Calculated properties

Co$_3$B (Pnma)
functional: r2SCAN+DMFT at 600 K with a fixed double counting
resistivity change with the assumed scattering rate scaled by 0.1: 24 %
electronic thermal conductivity κ$_e$ in the paramagnetic state at 600 K from DMFT: 18.2 W/mK